Simulation summary

Crystal	Case	Functional	Remark	Result
decomposition of *CCCCC to *CCCC and *C over PtSi(011) with Si termination (axis convention b < a < c)	-	rev-vdW-DF2	this method missed its lab check; a much lower path may exist	barrier height from the adsorbed reactant to the transition state 2.25 eV
alpha-Ge	(F(i) + O(i)) complex, global-minimum configuration found for each charge state	r2SCAN	one charge would lose its carrier to a band	transition level ε(-/+) measured from the VBM -0.01 eV; pressure coefficient of ε(+1/-1) − E_V -28 meV/GPa; shift per unit pressure of the (+1/-1) trap depth measured from the conduction band edge, E_C − E_T 75 meV/GPa
1T-HfS2	Nb(Hf) center	DD-RSH-CAM	this method missed its lab check on levels	emission linewidth at 300 K for hole capture by the 0 charge state 0.34 eV
non-crystalline TiO2 with 4.1 surface OH groups per square nanometer	reaction O-H* + HfCl4 → O-HfCl3* + HCl at a full inhibitor layer of 3-hexyne (bound by hexyne + H* → C6H11*; 2.7 per nm²), 1.46 nm² surface unit cell, gas-phase pressure of 10 Pa	transition-state theory on rev-vdW-DF2//r2SCAN+rVV10	not checked against measurements; a higher saddle may lie on the way; an unconfirmed saddle; one patch of a glass that a learned potential made; the rate leaves out the wait in a deeper state, so may be far too fast; with estimated vibrations	Arrhenius parameter E_a for the rate constant from the adsorbed state at 250 °C 0.81 eV; lg(k/s⁻¹) for the reaction starting from the adsorbed state, 250 °C 5.3; log k_b (base 10, backward reaction, s⁻¹) at 250 °C 12.7; base-10 logarithm of the reactive sticking coefficient, 250 °C 0.0
cyclo[C(CH2CH3)CH2CH2CHCHCH] adsorbed on Ru(10-11)	-	rev-vdW-DF2	this method missed its lab check	surface binding energy of the adsorbate, E_b (negative if bound) -2.85 eV; formation energy referenced to gas-phase CH4 and H2 4.78 eV
Ni adatom formation via Ni(CH3CH(CH3)NCHCNCH(CH3)CH3)* → Ni* + CH3CH(CH3)NCHCNCH(CH3)CH3* on the Si-terminated (111) face of NiSi2	-	optB88-vdW//rev-vdW-DF2	this method puts whole depositions too far uphill	reaction energy at infinite separation of the adsorbed species -0.21 eV
gas-phase dissociation Zr(NEt2)4 → Zr(NEt2)3 + NEt2	-	ωB97M-V//ωB97X-D3(BJ)	not checked against measurements	BDE(0 K) 3.84 eV
vacancy of N in free-standing monolayer h-BN	-	rev-vdW-DF2	not checked against measurements	E^f[D^0] with N2(g) as the reservoir 7.68 eV; zero-charge formation energy in B-rich growth conditions 5.13 eV; zero-charge formation energy in N-rich growth conditions 7.68 eV
amorphous InGaZnO4 (a-InGaZnO4)	O atom (bonded to 2 Ga and 2 Zn at 1.87 to 2.36 Å), quenched, defect-free, sample ID 5	LAK on r2SCAN geometries	such values missed their lab check; a learned potential made the glass	¹⁷O quadrupole coupling C_Q (eQV_zz/h) -3.39 MHz
net ALD reaction MoF5(g) + 5/2 H2O(g) → Mo(s) + 5 HF(g) + 5/4 O2(g)	-	rev-vdW-DF2	this method missed its lab check, putting depositions too far uphill	ΔE_rxn (electronic) 6.68 eV; Gibbs reaction energy at 200 °C, all gases at 1 bar each 4.96 eV; Gibbs reaction energy at 300 °C, all gases at 1 bar each 4.63 eV; Gibbs reaction energy at 400 °C, all gases at 1 bar each 4.30 eV
free-standing HfO2 slab (parent phase: cubic Fm-3m, orientation: (100), cation layers: 5)	clean surface, symmetry-constrained	r2SCAN+rVV10	not checked against measurements; keeps its phase only while its symmetry is held	surface energy (mean of both faces) 2.19 J/m²; total energy relative to the bulk m-phase (P21/c) 898.8 meV per cation; relative energy (vs. this slab's lowest-energy structure found) 210 meV per cation; magnitude of the vacuum potential step across the slab 0.00 eV
monoclinic Ga2O3	As(O) center, global-minimum configuration found for each charge state	HSE06	its two charges lie on unlike sites or axes; not checked against measurements	transition level ε(-/+) measured from the VBM 3.06 eV; pressure coefficient of ε(+1/-1) − E_V 2 meV/GPa; shift per unit pressure of the (+1/-1) trap depth measured from the conduction band edge, E_C − E_T 44 meV/GPa